First-principles data

| Compound | Symmetry | Case | Method | Result | experiment |
|---|---|---|---|---|---|
| TlFeO2 | R3m | - | r2SCAN+U | calculated density 8.95 g/cm^3; signed distance to the hull of all other phases (positive above) 158 meV atom⁻¹ | - |
| K5AlO4 | Pbca | temperature: 300 | Boltzmann equation in r2SCAN | average lattice thermal conductivity at 300 K (r2SCAN) 0.88 W/m-K; κ_lat along the lowest-conductivity axis (T = 300 K, BTE, r²SCAN) 0.83 W/m-K; ratio of κ_L in the most conductive direction to that in the least conductive at 300 K (Boltzmann transport, r²SCAN) 1.12; ⟨Γ/ω⟩ (phonon BTE, r2SCAN, 300 K) 4.66 %; off-diagonal share of the lattice thermal conductivity at 300 K from r2SCAN Boltzmann transport 51.13 % | - |
| hafnium oxide HfO2 | #61 | (101) facet | r2SCAN | surface energy γ 1.58 J m-2 | - |
| tantalum vanadium nickel boride TaVNiB2 | #44 | (013) facet, ISPIN = 1 | r2SCAN | surface energy γ 3.48 J m-2 | - |
| Ca4CrRhV2O12 | #2 | - | r2SCAN+U | shear modulus 98 GPa; modulus of elasticity in tension 251 GPa | - |
| intermetallic Ba5AgBi3 | #193 | - | HSE06 | calculated band gap E_g 0.24 eV | - |
| GdAu3O6 | P-3 | - | PBE0 | formation energy -0.95 eV per atom | - |
| h-BN | P63/mmc | - | r2SCAN+rVV10 | shear modulus 100 GPa; modulus of elasticity in tension 245 GPa | Young's modulus 33.73 GPa (α, ceramic, 298 K, hot-pressed, perpendicular to pressing direction); BN (cubic, F-43m): shear modulus 409 GPa |